Computed values

Q: What does r2SCAN meta-GGA give for the (100) surface of K2SiAs2 (Ibam)?
A: The surface energy is 0.3 J/m².

Task: estimate the r²SCAN+rVV10 result for AgCuMgSiTe₄(101) surface (I4̄, #82).
Answer: surface energy 0.5 J/m²